With hybrid DFT (HSE06), we obtain for FeLiSi2O6 (C2/c) (remark: not the ground state; doubtful: two programs disagree under PBEsol) a calculated band gap of 3.99 eV. Calculations on the (100) surface of NiPt2W (I4/mmm) (3.8 Å thick film) with DFT (r2SCAN) yield a work function of 5.51 eV.